DFT results

Compound & Symmetry & Theory & Bulk modulus B [GPa] \\
\hline
NdZn3Pb & I4mm & DFT-PBEsol & 70 \\